First-principles data

Within DD-PBE0 on HSE06 geometries, Ag on Zn's site next to Li on Zn's site in wurtzite ZnO in P63mc (charge -1, spin 1/2, about Cs symmetry, nucleus: Zn with 4 O at 1.92 to 1.98 Å, 3.21 Å from the atom with the most spin, mean of 2 alike) (remark: the isotropic part lacks core polarization) is found to have an isotropic part of the zinc-67 hyperfine coupling of -7.21 MHz and a Zn-67 anisotropic HFCC A_dip (A∥ = A_iso + 2A_dip) of -0.55 MHz.

Within HSE, C on Al's site next to Zn on Al's site in alpha-Al2O3 in R-3c (charge +1, spin 1/2, about C1 symmetry, nucleus: Zn with 5 O at 1.93 to 2.14 Å, part of the defect, 1.94 Å from the atom with the most spin) (remark: the isotropic part lacks core polarization) is found to have an isotropic part of the zinc-67 hyperfine coupling of -17.9 MHz and a Zn-67 anisotropic HFCC A_dip (A∥ = A_iso + 2A_dip) of 3.12 MHz.